LAK on r2SCAN geometries run on amorphous In-Ga-Zn oxide (In:Ga:Zn = 1:3:2), Ga atom (bonded to 4 O; 2.86 Å from the defect) at interstitial H (charge -1; as a hydroxyl; nearest metals Zn at 2.6 Å, Zn at 2.7 Å, Ga at 2.7 Å, In at 2.8 Å and Ga at 2.9 Å) (remark: such values missed their lab check; a learned potential made the glass; metals trap two of the electrons, and in HSE06 such forms are almost never as stable as charge +1) finished: quadrupole coupling C_Q of ⁷¹Ga = 9.8 MHz
DD-PBE0 on HSE06 geometries run on 3C-silicon carbide, vanadium on the silicon site, 3C polytype, charge 0, spin 1/2, about D2d symmetry, nucleus: V with 4 C at 1.96 Å, part of the defect and with the most spin (remark: transition-metal guests' couplings missed their lab check; the orbital term is left out, and may be large) finished: isotropic ⁵¹V hyperfine coupling a = -60.0 MHz, axial ⁵¹V hyperfine coupling b (A∥ = a + 2b) = -91.4 MHz
HSE06 ΔSCF on r2SCAN+rVV10 geometries run on bare monoclinic ZrO2(-111), C atom (bonded to O, and to Zr of the surface) of intact adsorbed CO, coverage 0.75 per nm² (remark: not checked against measurements; less sure, as electrons probably drifted into a level that the hole pulls down) finished: core-level C 1s binding-energy shift (relative to C bonded to O in gaseous CO) = -2.00 eV
RPBE on r2SCAN+rVV10 geometries run on single Re atom on free-standing monolayer 1H-MoS2 doped with O at both S sites of one column (remark: not checked against measurements) finished: barrier to pass through the sheet from its deepest site = 3.26 eV
HSE06-D3(BJ)//r2SCAN+rVV10 run on HfF4 (100) with one HfF4 unit added, reaction Hf(C2H5)3* + F* + Zn(C2H5)2(g) → Hf(C2H5)4* + ZnF(C2H5)(g) at the added Hf atom (originally bonded to 6 F), 1.52 nm² cell (remark: not checked against measurements) finished: reaction energy of the ligand's uptake = 1.80 eV
DFT (r2SCAN) run on antipolar orthorhombic (Pbca) Hf0.5Zr0.5O2 doped with 6.25 cat.% Ba, charge-compensated by oxygen vacancies on 3.12% of the O sites, clamped to the polar phase's (111) plane at +2% biaxial strain, in its own lowest orientation, one quasi-random Hf15Zr15Ba2O62 cell (remark: not checked against measurements) finished: shortest edge of the pseudocubic cell = 5.072 Å, middle edge of the pseudocubic cell = 5.188 Å, longest edge of the pseudocubic cell = 5.347 Å
r2SCAN+rVV10//rev-vdW-DF2 run on N2H4* → 2 NH2* reaction on the (10-15) facet of Ru carrying 1.8 EtCp ligands per nm², 1.69 nm² cell (remark: not checked against measurements) finished: reaction energy (each species adsorbed separately) = -2.93 eV
rev-vdW-DF2 run on the reaction AlCpI2* → AlCpI* + I* on Al/Co-terminated CoAl(110) (remark: this method missed its lab check; close to its periodic image, so may depend on the cell's size) finished: energy of the transition state relative to the gas-phase reactant = -3.76 eV
r2SCAN with half a core hole run on amorphous In-Zn-O with In:Zn = 2:1, O atom (neighbours In at 2.13 Å (which has 5 O), In at 2.22 Å (5 O), In at 2.25 Å (5 O), In at 2.31 Å (6 O); 2.76 Å from the defect) at an O vacancy (charge +2; the missing O was bonded to 3 In; nearest metals In at 2.2 Å, In at 2.2 Å, In at 2.8 Å, In at 3.3 Å and In at 3.6 Å), 1 eV broadening, energy scale calibrated to ZnO's measured peak (remark: such values missed their lab check; a learned potential made the glass; includes a lasting rearrangement of the glass) finished: onset of the O K-edge absorption (where the cross-section reaches 0.25 Mb) = 531.05 eV, centroid of the O K-edge absorption (over 528 to 548 eV) = 537.99 eV, peak energy of the O K-edge absorption (1st of 3 peaks) = 533.7 eV, peak energy of the O K-edge absorption (2nd of 3 peaks) = 538.7 eV, peak energy of the O K-edge absorption (3rd of 3 peaks) = 542.3 eV
r2SCAN + transition-state theory with a kT/h prefactor run on Si dangling bond with three Si back-bonds in the near-interface region of Si(001) covered by HfO2, 0.6 Å into the Si from interface 1, the upper (001) face of Si against HfO2, total charge 0, reaction: Si-H + H′2 → Si-H′ + HH′ (remark: one path at one site in one model; an end point may not be fully relaxed; more than one step, with one saddle converged; the same calculation in HSE06 missed its lab check) finished: log10 of the zero-point-corrected forward rate per second (at 125 °C) = -13.4, log10 of the zero-point-corrected forward rate per second (at 400 °C) = -2.4, log10 of the zero-point-corrected reverse rate per second (at 125 °C) = -12.4, log10 of the zero-point-corrected reverse rate per second (at 400 °C) = -1.8
harmonic transition-state theory on RPBE//rev-vdW-DF2 run on reaction Rh(C2H4)2(Cp)* → Rh(cyclo[CCHCHCHCH])(C2H4)2* + H* on Rh(211) precovered with 1.7 (Cp) per nm², 1.78 nm² cell (remark: the layer rearranges into a higher form than its reference, and a lower one may exist; an adsorbate's ring lies on the surface, and has nearly left its metal; an adsorbed state may be short-lived; the search may have missed a lower arrangement of the layer; may be too fast, as any rise to the separated fragments isn't counted; the reactant is unbound in this method, so this means little) finished: log10 of the forward rate constant in s⁻¹ (200 °C) = 5.3, log10 of the forward rate constant in s⁻¹ (300 °C) = 6.8, log10 of the forward rate constant in s⁻¹ (400 °C) = 7.8
LAK on r2SCAN geometries run on amorphous In-Ga-O with In:Ga = 1:1, O atom (bonded to 3 In and 1 Ga at 1.84 to 2.32 Å), defect-free, quenched sample 6 (remark: such values missed their lab check; a learned potential made the glass) finished: quadrupole coupling C_Q of ¹⁷O = 2.51 MHz
optB88-vdW//rev-vdW-DF2 run on SiCl4 adsorbed on Si-terminated TaSi2(10-12) precovered with 7.9 Cl per nm², 1.53 nm² cell (remark: the same calculation in rev-vdW-DF2 missed its lab check on clean surfaces; the surface itself rearranges; the layer rearranges into a lower form than its reference; may include a further rebuilding of the surface) finished: adsorption energy (negative if bound) = -0.51 eV, change in adsorption energy from the clean surface (positive if weaker) = 0.02 eV
hybrid DFT (HSE06) run on hafnium oxide (space group #29), V_O-Y_Hf, charge 0, spin 1/2, on the O site with 3 Hf at a mean 2.10 Å, about C1 symmetry, nucleus: O with 3 Hf at 2.02 to 2.21 Å, 4.02 Å from the atom with the most spin (remark: the electron may be partly the host's own) finished: principal ¹⁷O hyperfine value (smallest in size) = -6.43 MHz, principal ¹⁷O hyperfine value (middle in size) = -6.67 MHz, principal ¹⁷O hyperfine value (largest in size) = -13.0 MHz, core-polarization part of the isotropic ¹⁷O hyperfine coupling = 1.40 MHz
r2SCAN on HSE06 geometries run on wurtzite gallium nitride, Zn_Ga-Fe_Ga, charge -1, spin 5/2, about Cs symmetry, nucleus: Zn with 4 N at 2.02 to 2.03 Å, part of the defect, 3.17 Å from the atom with the most spin (remark: the isotropic part lacks core polarization) finished: isotropic ⁶⁷Zn hyperfine coupling a = 1.00 MHz, axial ⁶⁷Zn hyperfine coupling b (A∥ = a + 2b) = 0.40 MHz
HSE06 (partly with r2SCAN force constants) + T-matrix run on cubic diamond (carbon), Te_C center, charge +1, 1 unpaired electron (remark: not checked against measurements; leaves out scattering by the defect's spin or reorientation; from a small supercell, whose images affect the defect strongly) finished: lowest resonant phonon-scattering frequency (sharp or broad, from the scattering phase shifts) = 3.8 THz
RPBE at r2SCAN's lattice run on bixbyite In2O3 (space group Ia-3), N on O's site next to Ti on In's site, charge 0, C1 symmetry, local vibrational mode: the 3rd highest of 3, mostly of atoms other than the defect's N, in a phonon gap (remark: its lab check passed, but had no case like this; the structure may be metastable in r2SCAN; may lie within the host's longitudinal optical band) finished: harmonic wavenumber = 265 cm-1
hybrid DFT (HSE06) run on ordered ZnSe0.25S0.75 (space group #215), Ru_Zn center, an ordered alloy finished: distance from the Ru atom to its nearest neighbour, S (charge -1) = 2.40 Å, displacement of the Ru atom from the lattice site (charge -1) = 0.08 Å
DD-RSH-CAM run on InAlP2 (space group P-4m2), Pd on In's site finished: zero phonon line (electron capture at charge 0) = 1.48 eV, relaxation energy (electron capture at charge 0) = 0.19 eV, mean phonon energy (electron capture at charge 0) = 36 meV, lower bound on the Huang Rhys factor (electron capture at charge 0) = 5.4, classical barrier to nonradiative capture (electron capture at charge 0) = 2.11 eV, emission peak if radiative (electron capture at charge 0) = 1.28 eV
PBEsol on HSE06 geometries run on zinc-blende SiGe (space group F-43m), Au on Si's site, an ordered alloy, charge +1, spin 1, about C1 symmetry, nucleus: Au with 4 Ge at 2.49 to 2.53 Å, part of the defect and with the most spin (remark: the ground state is unsure) finished: net spin on the atom (in its Voronoi cell) = 0.262 electrons
ωB97M-V/SMD//B3LYP-D4 run on reaction of HF2⁻ with the SiGe oxide model cluster Ge(OH)3-OSiH3 in water that breaks the Ge–O bond, 2 further explicit waters, etchant at 1 mol/L, associative path (remark: this method missed its lab check) finished: gas-phase electronic part of the Gibbs energy barrier at 25 °C = -82.8 kJ/mol, continuum solvation part of the Gibbs energy barrier at 25 °C = 50.9 kJ/mol, zero-point part of the Gibbs energy barrier at 25 °C = 12.6 kJ/mol, thermal enthalpy part of the Gibbs energy barrier at 25 °C = -0.9 kJ/mol, entropic (-TΔS) part of the Gibbs energy barrier at 25 °C = 55.2 kJ/mol
hybrid DFT (HSE06) run on alpha-quartz silica (space group #154), S_O-Ge_Si, charge -1, spin 1/2, about C1 symmetry, nucleus: O with 1 Si at 1.58 Å and 1 Ge at 1.82 Å, 1.82 Å from the atom with the most spin (remark: a lower, rearranged state exists) finished: isotropic ¹⁷O hyperfine coupling a = -28.7 MHz, axial ¹⁷O hyperfine coupling b (A∥ = a + 2b) = -2.33 MHz, quadrupole coupling eQVzz/h of ¹⁷O = -5.91 MHz, field-gradient asymmetry η = 0.36, net spin on the atom (in its Voronoi cell) = 0.015 electrons, net s spin on the atom (in its PAW sphere) = 0.003 electrons
r2SCAN+rVV10 run on wurtzite AlN with Be on 25% of the cation sites and Sn on 25% of the cation sites, stress-free, one quasi-random Al24Be12Sn12N48 cell, lowest unconstrained path found for polarization reversal in 48 formula units (remark: not checked against measurements) finished: switching barrier = 73.5 meV per formula unit
r2SCAN+rVV10 run on a bilayer of GaSe-type Ga2SSe (S-Ga-Ga-Se from the bottom) on ZrS2 in AbC AccA stacking, sites lettered from the bottom, anions in capitals, strained to a common lattice (remark: not checked against measurements) finished: valence band maximum relative to the vacuum above (at 0.17 of the way from Γ to K) = -6.050 eV, share of the valence band maximum on layer 1 from the bottom = 11 %, share of the valence band maximum on layer 2 from the bottom = 89 %, conduction band minimum relative to the vacuum above (at M) = -5.065 eV, share of the conduction band minimum on layer 1 from the bottom = 99 %, share of the conduction band minimum on layer 2 from the bottom = 1 %
hybrid DFT (HSE06) run on wurtzite aluminum nitride (space group #186), V_N-Hf_Al, charge +1, spin 1/2, about Cs symmetry, nucleus: N with 4 Al at 1.86 to 1.91 Å, 4.23 Å from the atom with the most spin, mean of 2 alike finished: principal ¹⁴N hyperfine value (smallest in size) = 1.65 MHz, principal ¹⁴N hyperfine value (middle in size) = 1.73 MHz, principal ¹⁴N hyperfine value (largest in size) = 3.07 MHz, core-polarization part of the isotropic ¹⁴N hyperfine coupling = -0.30 MHz
DFT (r2SCAN) run on diamond cubic Si (space group Fd-3m), Au on Si's site next to interstitial Li, net spin 2 μB at charge 0 and 1 μB at charge -1 (remark: the spin is unsure; such energies were too low in their lab check) finished: vertical emission energy if radiative (electron capture at charge 0) = 0.16 eV, vertical photoionization energy (electron release from charge -1) = 0.30 eV, vertical emission energy if radiative (hole capture at charge -1) = 0.48 eV, vertical photoionization energy (hole release from charge 0) = 0.62 eV
ωB97M-V/SMD//B3LYP-D4 with no outer waters run on aqueous conversion of [La(C5H7O2)(OH)(H2O)4]⁺ (distorted pentagonal bipyramidal, singlet, ligand bound by 2 carbonyl O) to [La(C5H7O2)(OH)(H2O)2]⁺ (trigonal bipyramidal, singlet, ligand bound by 2 carbonyl O), balanced by liquid water; ligand, in any protonation state: acetylacetonate (remark: not checked against measurements) finished: standard Gibbs energy change at 25 °C = 3.0 kJ/mol
hybrid DFT (HSE06) run on ZrSiO4 (space group I41/amd), Y on Zr's site next to a vacancy of O, charge 0, spin 1/2, about Cs symmetry, nucleus: Y with 7 O at 2.17 to 2.37 Å, part of the defect, 3.7 Å from the atom with the most spin (remark: this charge is never the stable one; the isotropic part lacks core polarization) finished: isotropic ⁸⁹Y hyperfine coupling a = -9.55 MHz, axial ⁸⁹Y hyperfine coupling b (A∥ = a + 2b) = -2.20 MHz
detailed balance with unit sticking on optB88-vdW//rev-vdW-DF2 run on P(CH3)3 adsorbed on Al/Cu-terminated η2-CuAl(001) (axes b < c < a) (remark: the same calculation in rev-vdW-DF2 missed its lab check on binding energies) finished: log10 of the desorption rate constant in s⁻¹ (200 °C) = 2.0, log10 of the desorption rate constant in s⁻¹ (300 °C) = 4.5, log10 of the desorption rate constant in s⁻¹ (400 °C) = 6.1
rev-vdW-DF2 run on CH3_ad on the iridium (211) facet already bearing Cp ligands at a surface density of 1.6 nm⁻², 1.82 nm² cell finished: shortest bond from adsorbate C to surface Ir = 2.10 Å, shortest bond from adsorbate H to surface Ir = 1.88 Å, longest C-H bond length within the adsorbate = 1.19 Å
r2SCAN ΔSCF on r2SCAN+rVV10 geometries run on clean TiN(100) surface, C atom (in C6H18HfN3; bonded to 3 H and N; one of 6 alike) of the adsorbed product of the step Hf(NMe2)4 → Hf(NMe2)3* + NMe2*, coverage 0.86 per nm² (remark: not checked against measurements; the program warned about the relaxation's electronic state; the product may have lower forms) finished: initial-state part of the C 1s shift (relative to C bonded to 3 H and N in gaseous Hf(NMe2)4, a mean over 8 such atoms, after adding the adsorbate-free surface's work function) = 0.55 eV
HSE06 on r2SCAN+rVV10 geometries run on GaN (wurtzite), Fe content 8.33% of cation sites, stress-free, one quasi-random Ga44Fe4N48 cell (remark: this method missed its lab check) finished: computed band gap (counting any defect levels) = 2.85 eV